According to r²SCAN+rVV10//rev-vdW-DF2, HF adsorbed on the Ru(0001) surface precovered with 13.8 × 10^14 O atoms/cm² (1.02 nm² surface supercell) (remark: the same calculation in rev-vdW-DF2 missed its lab check on clean surfaces) has an adsorption energy E_ads (negative = bound) of -0.27 eV and a shift in adsorption energy vs. the clean surface (positive if weaker) of 0.06 eV. At the r²SCAN+rVV10//rev-vdW-DF2 level, MoCp2Cl2 adsorbed on Mo(110) precovered with 14.3 Al per nm² (1.75 nm² surface supercell) (remark: the same calculation in rev-vdW-DF2 missed its lab check on clean surfaces) shows an adsorption energy E_ads (negative = bound) of -1.72 eV. At the optB88-vdW//rev-vdW-DF2 level, H₂ adsorbed on the Rh(211) surface precovered with 5.6 × 10^14 Cl atoms/cm² (1.07 nm² surface supercell) (remark: the same calculation in rev-vdW-DF2 missed its lab check on clean surfaces) shows an adsorption energy E_ads (negative = bound) of -0.22 eV. According to r²SCAN+rVV10//rev-vdW-DF2, HiPr-amd adsorbed on Al/Cu-terminated θ-CuAl2(101) (HiPr-amd: N,N'-diisopropylacetamidine) (remark: the same calculation in rev-vdW-DF2 missed its lab check) has an adsorption energy E_ads (negative = bound) of -1.71 eV and a formation energy taking CH₄(g), NH₃(g) and H₂(g) as reference states of 5.89 eV. According to optB88-vdW//rev-vdW-DF2, Ni(dmap)2 adsorbed on Al/Ni-terminated NiAl(110) precovered with 1.8 CH3CH(CH2)CH3 per nm² (1.64 nm² cell, dmap: 1-dimethylamino-2-propoxide) (remark: the same calculation in rev-vdW-DF2 missed its lab check on clean surfaces) has an adsorption energy E_ads (negative = bound) of -2.67 eV and a shift in adsorption energy vs. the clean surface (positive if weaker) of -0.34 eV. According to optB88-vdW//rev-vdW-DF2, CH₃ adsorbed on CO-precovered Ir(211) with 9.1 CO per nm² (1.09 nm² surface supercell) (remark: the same calculation in rev-vdW-DF2 missed its lab check on clean surfaces) has an adsorption energy E_ads (negative = bound) of -1.82 eV and a shift in adsorption energy vs. the clean surface (positive if weaker) of 0.78 eV.